When KCsPO3F [Pnma] is calculated with PBEsol, the computed band gap is 4.73 eV. We ran r2SCAN on RuMoV2(110) surface [Fm-3m] (film 8.5 angstroms in thickness) and found that its surface energy is 3.03 J/m2. When W_{Sc} (site 2 of 2) in InCdSc6 [P-6m2] (1/18 substitution) is calculated with PBEsol (remark: doubtful: the average over energy may be far from the value at the Fermi level itself, and can even change the other way), the density of states within about 0.4 eV of the Fermi level is 1.226 states/eV per atom. When NbTiO4(100) surface [P-42_1m] (film 7.0 angstroms in thickness) is calculated with LDA, the surface energy is 1.12 J/m2. When SnGe2SeTe2(11-20) surface [P3m1] (film 8.5 angstroms in thickness) is calculated with PET-MAD-S 1.6 (machine-learned potential), the surface energy is 0.28 J/m2. When indium oxide(110) surface [C2/m] (film 6.4 angstroms in thickness) is calculated with rev-vdW-DF2, the ionization potential is 7.06 eV. In experiments on In2O3 (Ia-3), the ionisation energy is 8.15 eV. We ran LDA on Se substituting for S (next to 1 Cu) in SrCuOS [Pm] (1 in 8) and found that its lattice constant a is 6.447 Å, its lattice constant b is 3.341 Å, its lattice constant c is 6.416 Å, its mean distance from the doped site to its nearest neighbour is 2.246 Å and its change in volume per atom is 0.654 %. When ScMgSe2I(100) surface [I-4m2] (film 6.4 angstroms in thickness) is calculated with PBEsol, the mean distance to the nearest neighbour is 2.611 Å, the distance between the film's outermost nuclei is 6.438 Å and the shortest distance between two atoms is 2.428 Å. We ran r2SCAN on Tl_{i}^{×} in B2 TlMg (in the thallium-rich limit, using a cell of 32 atoms) (remark: doubtful: it includes the strain energy of another functional's geometry) and found that its formation energy is 2.39 eV. When C_{i}^{×} in NbScSi4 [I4/mmm] (24 atoms per supercell, pure elements as reference) is calculated with PBE (remark: doubtful: it includes the strain energy of another functional's geometry), the formation energy is 1.30 eV. When a (111) film of Cu (about 8 Å thick, with Au for the outermost Cu) is calculated with LDA (VWN), the density of states within about 0.2 eV of the Fermi level is 0.283 states/eV per atom. When alumina(11-20) surface [R-3] (film 9.6 angstroms in thickness) is calculated with PBE0@PBE, the electron affinity is 2.82 eV. Experiment gives Al2O3 (amorphous) an electron affinity of 3 eV.